Ir2B3 (P63/mmc), (10-10) surface, 8.0 Å film by DFT-PBEsol => work function 5.3 eV
monoclinic GaAl5As4Sb2 (Cm, No. 8) by optPBE-vdW => volume 26 Å³/atom
tetragonal Si4CGe3 (I-42m, No. 121), (1 0 0) surface plane, d_slab = 5.2 Å by r²SCAN+SOC (remark: doubtful: it includes the strain energy of another functional's geometry) => surface energy 1.4 J/m2
monoclinic Cu2CoSiO5 (C2/m, No. 12), indium substituting for cobalt (In_Co), 1 out of 4 by DFT (r2SCAN) => substitution energy -0.8 eV
marcasite-type RuN2, boron substituting for nitrogen (B_N), 1 out of 16 by hybrid DFT (HSE06) => density of states within about 0.4 eV of the Fermi level 0.214 states/eV per atom
monoclinic Y2Sc2In3N7 (yttrium scandium indium nitride) (C2/m, No. 12), neutral scandium monovacancy (V_Sc), 42-atom supercell, referenced to the pure elements by hybrid DFT (HSE06) (remark: doubtful: it includes the strain energy of another functional's geometry) => defect formation energy 11.1 eV
Cs4PtO4 (I4/m) by DFT (r2SCAN) => calculated band gap 0.0 eV
IrIn2O6 (P42/mnm), (001) surface, 4.9 Å film by hybrid DFT (HSE06) => ionization energy 5.4 eV